Calculated properties

Q: What does RPBE give for spessartine (Mn₃Al₂Si₃O₁₂)?
A: The calculated smallest direct gap is 2.66 eV.